Q: What does PBE+D3(BJ) give for AlB7N8 (space group No. 35) (uniaxial strain ∥ [100]: -0.5%)?
A: The hole mass (harmonic mean over directions) is 1.293 m_e, the energy relative to the unstrained cell is 0.542 meV/atom and the uniaxial stress, positive in tension is -3.489 GPa.